First-principles data

[HSE06 on r2SCAN geometries] a-GaZnO (Ga:Zn = 1:1), Zn atom (neighbours O at 1.87, 1.93, 1.97 and 2.10 Å; nearest metal Zn at 2.85 Å; 2.47 Å from the defect) at an O vacancy (charge +2; the missing O was bonded to 2 Ga and 2 Zn; nearest metals Ga at 2.2 Å, Zn at 2.4 Å, Zn at 2.5 Å, Ga at 2.6 Å and Ga at 3.2 Å) (remark: such values missed their lab check; a learned potential made the glass): nuclear quadrupole coupling constant C_Q of ⁶⁷Zn = 24.2 MHz, electric field gradient asymmetry parameter = 0.81
[r2SCAN+rVV10] bare amorphous Al2O3, ligand transfer O* + NbCl5 → O-NbCl4* + Cl*, which hands Cl to a top Al atom (originally bonded to 3 O), 1.11 nm² cell (remark: one patch of a glass that a learned potential made): equilibrium length of the newly formed Cl-Al bond in the optimized product structure = 2.12 Å, equilibrium length of the newly formed Nb-O bond in the optimized product structure = 2.18 Å